Computed values

When RbHg2Br5 (P21/m) is calculated with r2SCAN+rVV10, the net magnetization is 0.00 Bohr magnetons per atom.
When double perovskite Ca₂ScNbO₆ is calculated with r²SCAN, the net magnetization is 0.00 Bohr magnetons per atom.
When Hg₂Zn₂Te₃Se (No. 5) is calculated with r2SCAN+rVV10, the net magnetization is 0.00 Bohr magnetons per atom.
When BaAl₂Sb₂O₇ (No. 155) is calculated with HSE, the net magnetization is 0.00 Bohr magnetons per atom.
We ran r²SCAN on NbNiAs (No. 62) and found that its net magnetization is 0.00 Bohr magnetons per atom.
When Er₄SiTe₃ (No. 65) is calculated with r2SCAN+rVV10 (remark: 4f moments left out), the net magnetization is 0.00 Bohr magnetons per atom.
We ran r²SCAN on β-WB (Cmcm) and found that its net magnetization is 0.00 Bohr magnetons per atom.
We ran GGA-PBEsol on ZrTiCo (Imma) and found that its net magnetization is 0.00 Bohr magnetons per atom.
We ran r2SCAN+rVV10 on Cs₂Bi₂ZnS₅ (No. 62) and found that its net magnetization is 0.00 Bohr magnetons per atom.
We ran r²SCAN on La₂MgIn₈ (No. 123) and found that its net magnetization is 0.00 Bohr magnetons per atom.
We ran r²SCAN on CuRuO₄ (No. 13) and found that its net magnetization is 0.17 Bohr magnetons per atom.
When PrPd₃Sb₂ (No. 12) is calculated with r²SCAN (remark: 4f moments left out), the net magnetization is 0.00 Bohr magnetons per atom.
We ran r²SCAN on layered perovskite RbLaTa₂O₇ and found that its net magnetization is 0.00 Bohr magnetons per atom.
When SrAg₂SiTe₄ (No. 23) is calculated with r²SCAN, the net magnetization is 0.00 Bohr magnetons per atom.
We ran r²SCAN on HfNbFe4 (F-43m) and found that its net magnetization is 1.26 Bohr magnetons per atom.
We ran rev-vdW-DF2 on CaCdSn (No. 189) and found that its net magnetization is 0.00 Bohr magnetons per atom.
We ran r²SCAN on Pd₂InAs (No. 14) and found that its net magnetization is 0.00 Bohr magnetons per atom.
We ran r2SCAN+rVV10 on CsTmCdTe₃ (No. 63) (remark: 4f moments left out) and found that its net magnetization is 0.00 Bohr magnetons per atom.
We ran r²SCAN on V₄W₃Al (No. 47) and found that its net magnetization is 0.00 Bohr magnetons per atom.
We ran r²SCAN on Gd₄O₄Se₃ (No. 38) and found that its net magnetization is 0.00 Bohr magnetons per atom.
When Ca₃CdO₄ (No. 59) is calculated with HSE, the net magnetization is 0.00 Bohr magnetons per atom.
We ran r²SCAN on NdPd₃Se₄ (No. 223) (remark: 4f moments left out) and found that its net magnetization is 0.00 Bohr magnetons per atom.
We ran HSE on In₂AlN₃ (No. 36) and found that its net magnetization is 0.00 Bohr magnetons per atom.
When Ca₅Si₂N₆ (No. 12) is calculated with r²SCAN, the net magnetization is 0.00 Bohr magnetons per atom.
We ran r²SCAN on Ho₄NiGa₁₂ (No. 229) (remark: 4f moments left out) and found that its net magnetization is 0.00 Bohr magnetons per atom.
We ran r²SCAN on Nd2O2Se (P-3m1) (remark: 4f moments left out) and found that its net magnetization is 0.00 Bohr magnetons per atom.
When LaPd2Ga3 (P6/mmm) is calculated with r²SCAN, the net magnetization is 0.00 Bohr magnetons per atom.
We ran HSE on Li₂CaGeO₄ (No. 121) and found that its net magnetization is 0.00 Bohr magnetons per atom.
We ran r2SCAN+U on Gd2W3O12 (Pbcn) (remark: the magnetic order is undecided) and found that its net magnetization is 0.00 Bohr magnetons per atom.
When Sc₄FeAl₃ (No. 229) is calculated with r²SCAN, the net magnetization is 0.07 Bohr magnetons per atom.
When Cd₂Sn₂AsP₃ (No. 5) is calculated with HSE, the net magnetization is 0.00 Bohr magnetons per atom.
We ran r²SCAN on antifluorite Na₂Te and found that its net magnetization is 0.00 Bohr magnetons per atom.